Calculated properties

We ran DFT (PBEsol) on a neutral Ga-on-P antisite (site 2 of 3) in In5GaP3As3 (Pm) (24-atom cell, from the pure elements) (remark: doubtful) and found that its defect formation energy is 1.77 eV. When the neutral point defect V$_\text{Sr}$ in Y$_{2}$Mg$_{9}$Sr (#166) (48-atom supercell, referenced to the pure elements) is calculated with DFT (r2SCAN), the defect formation energy is 2.34 eV. We ran hybrid DFT (HSE06) on the neutral point defect Te$_\text{Pb}$ (site 1 of 5) in Pb$_{4}$Se$_{3}$Te (#12) (32-atom supercell, referenced to the pure elements) and found that its defect formation energy is 2.07 eV. We ran DFT (r2SCAN) on the neutral point defect Be$_\text{Cu}$ in Cu$_{2}$BeCl$_{4}$ (#121) (35-atom supercell, referenced to the pure elements) and found that its defect formation energy is 1.27 eV. When a neutral Cu interstitial in La6TaO12 (R-3) (38-atom cell, from the pure elements) is calculated with hybrid DFT (HSE06) (remark: doubtful: it includes the strain energy of another functional's geometry), the defect formation energy is -3.17 eV. When the neutral point defect Ba$_\text{i}$ in IrScBa$_{2}$O$_{6}$ (#225) (30-atom supercell, referenced to the pure elements) is calculated with BEEF-vdW (remark: doubtful: it includes the strain energy of another functional's geometry), the defect formation energy is 8.21 eV. We ran PET-OMAD-S+D3(BJ) (machine-learned potential) on the neutral point defect In$_\text{Ga}$ (next to 1 In and 3 S) in GaIn$_{3}$Se$_{2}$S$_{2}$ (#6) (32-atom supercell, referenced to the pure elements) and found that its defect formation energy is 0.10 eV. When a neutral Co-on-Li antisite in Na2LiCoH6 (P-3m1) (60-atom cell, from the pure elements) is calculated with DFT (r2SCAN), the defect formation energy is 1.59 eV. We ran AM05 on the neutral point defect O$_\text{i}$ in Zn$_{2}$HgSSe$_{2}$ (#6) (24-atom supercell, referenced to the pure elements) (remark: doubtful: it includes the strain energy of another functional's geometry) and found that its defect formation energy is 0.45 eV. When a neutral Au vacancy (site 2 of 2) in AuBiO2 (C2/m) (32-atom cell, from the pure elements) is calculated with hybrid DFT (HSE06) (remark: doubtful: it includes the strain energy of another functional's geometry), the defect formation energy is 1.19 eV. When the neutral point defect V$_\text{Sr}$ in PdSrF$_{6}$ (#148) (32-atom supercell, referenced to the pure elements) is calculated with SevenNet-0 (machine-learned potential), the defect formation energy is 11.41 eV. When the neutral point defect V$_\text{C}$ (site 1 of 3) in Zr$_{6}$C$_{5}$ (#12) (C-rich limit, 33-atom supercell) is calculated with PET-MAD-S 1.6 (machine-learned potential), the defect formation energy is 2.64 eV. We ran hybrid DFT (HSE06) on the neutral point defect Zn$_\text{Sr}$ in ZnSrOTe (#186) (32-atom supercell, referenced to the pure elements) (remark: doubtful: it includes the strain energy of another functional's geometry) and found that its defect formation energy is 4.14 eV. When a neutral Cd vacancy (site 1 of 2) in Cd2Zn3Te5 (R3m) (40-atom cell, from the pure elements) is calculated with OFR2 (remark: doubtful: it includes the strain energy of another functional's geometry), the defect formation energy is 2.49 eV. We ran DFT (r2SCAN) on the neutral point defect V$_\text{Ni}$ in Ni$_{3}$Cr (#194) (Ni-rich limit, 24-atom supercell) and found that its defect formation energy is 1.51 eV. We ran HSE06+D3(BJ) on the neutral point defect Se$_\text{i}$ in Zr$_{3}$HfS$_{6}$Se$_{2}$ (#1) (24-atom supercell, referenced to the pure elements) (remark: doubtful: it includes the strain energy of another functional's geometry) and found that its defect formation energy is 1.11 eV. We ran TM on the neutral point defect V$_\text{Au}$ (site 2 of 3) in Au$_{6}$Si (#123) (Si-rich limit, 28-atom supercell) (remark: doubtful: it includes the strain energy of another functional's geometry) and found that its defect formation energy is 1.01 eV. When the neutral point defect V$_\text{Pt}$ (next to 4 Mg and 8 Pt) in AlPt$_{6}$Mg (#123) (32-atom supercell, referenced to the pure elements) is calculated with PET-OMat-S (machine-learned potential), the defect formation energy is 1.67 eV. When the neutral point defect Cr$_\text{Hf}$ in Cr$_{4}$ZrHf (#216) (24-atom supercell, referenced to the pure elements) is calculated with MS2 (remark: doubtful: it includes the strain energy of another functional's geometry), the defect formation energy is 1.72 eV. We ran r2SCAN+D3(BJ) on the neutral point defect V$_\text{Ge}$ in MoWGeSi$_{3}$ (#123) (48-atom supercell, referenced to the pure elements) and found that its defect formation energy is 2.35 eV. We ran DFT (PBEsol) on the neutral point defect V$_\text{Sb}$ (site 2 of 3) in Ga$_{6}$AsSb$_{5}$ (#146) (24-atom supercell, referenced to the pure elements) and found that its defect formation energy is 2.36 eV. We ran hybrid DFT (HSE06) on the neutral point defect Li$_\text{i}$ in Mo$_{2}$FeCsO$_{8}$ (#147) (36-atom supercell, referenced to the pure elements) (remark: not the ground state; doubtful: it includes the strain energy of another functional's geometry) and found that its defect formation energy is -1.62 eV. When a neutral B vacancy (4-fold site) in VB3 (R-3m) (32-atom cell, V-rich) is calculated with MACE-MPA-0 (machine-learned potential), the defect formation energy is 0.65 eV. When the neutral point defect V$_\text{La}$ in La$_{4}$Si$_{3}$ (#220) (La-rich limit, 28-atom supercell) is calculated with PET-MAD-S 1.6 (machine-learned potential), the defect formation energy is 3.48 eV. When the neutral point defect V$_\text{Al}$ in Al$_{2}$In$_{3}$Sb$_{5}$ (#8) (30-atom supercell, referenced to the pure elements) is calculated with hybrid DFT (HSE06) (remark: doubtful: it includes the strain energy of another functional's geometry), the defect formation energy is 3.19 eV. When the neutral point defect Pd$_\text{Ni}$ (6-fold site) in Ni$_{5}$PdSe$_{8}$ (#119) (28-atom supercell, referenced to the pure elements) is calculated with MACE-MPA-0 (machine-learned potential), the defect formation energy is 0.14 eV. We ran DFT (PBEsol) on the neutral point defect V$_\text{P}$ (site 3 of 3) in In$_{5}$N$_{2}$P$_{3}$ (#8) (30-atom supercell, referenced to the pure elements) and found that its defect formation energy is 1.76 eV. We ran SG4 on the neutral point defect V$_\text{Sr}$ (5-fold site) in BiGa$_{5}$Sr$_{5}$ (#187) (33-atom supercell, referenced to the pure elements) (remark: doubtful: it includes the strain energy of another functional's geometry) and found that its defect formation energy is 1.68 eV. We ran PET-OMAD-S (machine-learned potential) on the neutral point defect V$_\text{Mo}$ (site 2 of 2) in Mo$_{2}$NbTaC$_{2}$ (#156) (24-atom supercell, referenced to the pure elements) and found that its defect formation energy is 3.96 eV. We ran hybrid DFT (HSE06) on the neutral point defect V$_\text{Ge}$ (site 3 of 8) in Sn$_{3}$Ge$_{4}$ (#8) (Ge-rich limit, 42-atom supercell) (remark: doubtful: it includes the strain energy of another functional's geometry) and found that its defect formation energy is 2.17 eV. When the neutral point defect V$_\text{Zn}$ in InZn$_{2}$Pt$_{9}$ (#123) (24-atom supercell, referenced to the pure elements) is calculated with DFT (r2SCAN), the defect formation energy is 2.23 eV. We ran DFT (PBEsol) on the neutral point defect Au$_\text{i}$ in InAuO$_{2}$ (#166) (28-atom supercell, referenced to the pure elements) and found that its defect formation energy is 2.40 eV.